Within r2SCAN, interstitial N in RuTi [Pm-3m] (under 1 bar each of NH3 and H2, if no compound forms) (remark: not checked against measurements; beyond the dilute limit, so only a formal value) is found to have a log10 of the solubility in N atoms per host atom (800 °C) of -0.5. Within PBEsol on rescaled r²SCAN geometries, interstitial N in trimolybdenum silicide [#223] (p(NH3) = p(H2) = 1 bar, assuming no compound formation) (remark: not checked against measurements) is found to have a log10 of the solubility in N atoms per host atom (100 °C) of -39.4, a log10 of the solubility in N atoms per host atom (400 °C) of -21.0 and a log10 of the solubility in N atoms per host atom (800 °C) of -12.2. Interstitial N in tantalum metal [#229] (p(NH3) = p(H2) = 1 bar, assuming no compound formation) was studied in RPBE on rescaled r²SCAN geometries (remark: the same calculation in r2SCAN missed its lab check on heats of solution; beyond the dilute limit, so only a formal value), where its log10 of the solubility in N atoms per host atom (100 °C) equals 24.3, its log10 of the solubility in N atoms per host atom (400 °C) equals 14.2 and its log10 of the solubility in N atoms per host atom (800 °C) equals 9.7. Interstitial N in tungsten disilicide [#139] (at 1 bar N2, assuming no compound formation) was studied in PBEsol on rescaled r²SCAN geometries (remark: not checked against measurements), where its log10 of the solubility in N atoms per host atom (100 °C) equals -41.4, its log10 of the solubility in N atoms per host atom (400 °C) equals -25.0 and its log10 of the solubility in N atoms per host atom (800 °C) equals -17.4.